DFT results

rev-vdW-DF2//r²SCAN+rVV10 gives chlorotrimethylsilane adsorbed on amorphous HfO2 surface bearing 6.7 OH groups per nm² (1.19 nm² cell) (remark: not checked against measurements; one patch of a glass that a learned potential made) a molecular E_ads, negative for exothermic adsorption of -0.71 eV.